First-principles data

1. Pb₂CdHgS₃Se (space group R3m), 2 + 2 superlattice: r2SCAN cell volume per atom 24.2 Å^3/atom